{"formula": "wurtzite GaN", "case": "Mn on the Ga site next to the N vacancy (Mn_Ga–V_N), charge 0, spin 5/2, about Cs symmetry, nucleus: Ga with 4 N at 1.92 to 1.96 Å, 3.18 Å from the atom with the most spin, mean of 2 alike", "xc": "r²SCAN on HSE06 geometries", "CQ(⁶⁹Ga) [MHz]": -6.31, "∫(ρ↑ − ρ↓) dV over the atom's Voronoi cell [electrons]": 0.007}